First-principles data

When NbCoNiAl in F-43m is calculated with DFT-LDA (remark: doubtful), the lowest optical phonon at the zone centre (negative if imaginary) is 85.43 cm⁻¹.